Calculated properties

Formula, Symmetry, System, Method, ⟨dNN⟩ [Å], Geometric slab thickness excluding atomic radii [Å], Shortest interatomic contact [Å]
Ga2InP2Sb(100) slab, No. 119, slab thickness = 8.2 Å, GGA-PBEsol, 2.439, 6.724, 2.322